DFT results

When an S atom (in C2H5S; bonded to C, and to Si of the surface) of reacted EtSH (split into C2H5S (on Si) and H (on Si)) on bare Si(111), with adatoms and rest atoms (2×2) (adsorbate coverage of 0.65 per nm²) is calculated with r²SCAN ΔSCF on r²SCAN+rVV10 geometries (remark: not checked against measurements; the real surface's full reconstruction is left out; other products may be lower), the S 2p3/2 core-electron binding energy shift (ΔCEBE) relative to S bonded to H and C in the free ethanethiol molecule is -2.41 eV, the initial-state part of the S 2p3/2 shift (relative to S bonded to H and C in gaseous EtSH) is 0.27 eV and the final-state (screening) part of the S 2p3/2 shift (relative to S bonded to H and C in gaseous EtSH) is -2.68 eV. We ran r²SCAN ΔSCF on r²SCAN+rVV10 geometries on an S atom (in FeHS; bonded to H and Fe; accepting an H bond from O) of the adsorbed product of the step O-Fe(C5H5)* + H2S → O-Fe(SH)* + CpH (earlier: FeCp2 binds at O-H and loses Cp as CpH) on (101) surface of α-cristobalite SiO2 with a single-silanol density of 4.9 nm⁻² (adsorbate coverage of 0.61 per nm²) (remark: not checked against measurements; the product may have lower forms; less sure, as electrons probably drifted into a level that the hole pulls down) and found that its S 2p3/2 binding energy shift relative to S bonded to 2 H in gas-phase H2S is -2.12 eV and its screening term in ΔEB(S 2p3/2) relative to S bound to 2 H in H2S(g) is -1.79 eV. We ran r²SCAN ΔSCF on r²SCAN+rVV10 geometries on an S atom (bonded to 2 H, and to Si of the surface) of intact adsorbed H2S on β-Si3N4 (10-10) surface without adsorbates (adsorbate coverage of 0.76 per nm²) (remark: not checked against measurements; less sure, as electrons probably drifted into a level that the hole pulls down) and found that its S 2p3/2 binding energy shift relative to S bonded to 2 H in gas-phase H2S is 1.85 eV and its screening term in ΔEB(S 2p3/2) relative to S bound to 2 H in H2S(g) is -1.81 eV. We ran RPBE ΔSCF on r²SCAN+rVV10 geometries on an S atom (in SH; bonded to H, and to 3 W of the surface) of the adsorbed product of the step H2S → SH* + H* (H2S dissociates at a bond to H) on W(110)-(2×1) with 0.5 ML of O in threefold hollow sites (adsorbate coverage of 0.88 per nm²) (remark: not checked against measurements; the product may have lower forms) and found that its XPS chemical shift of S 2p3/2 vs. S bonded to 2 H in H2S(g) (adsorbate-free surface work function added) is -2.92 eV.